First-principles data

α-Al2O3, defect pair of a C-for-O substitution and a F-for-O substitution, charge +1, spin 1, about C1 symmetry, nucleus: Al with 5 O at 1.82 to 2.09 Å and 1 C at 2.10 Å, 2.1 Å from the atom with the most spin by DD-PBE0 on HSE06 geometries (remark: the ground state is unsure; the sign means little, as η is near 1) -> e²qQ/h of ²⁷Al -4.83 MHz
2H-AlN, defect pair of a Li-for-Al substitution and a Zn-for-Al substitution, charge -1, spin 1, about Cs symmetry, nucleus: Al with 4 N at 1.86 to 1.91 Å, 4.63 Å from the atom with the most spin, mean of 4 alike by PBEsol on HSE06 geometries -> e²qQ/h of ²⁷Al 4.41 MHz, Voronoi atomic spin population ρ 0.002 electrons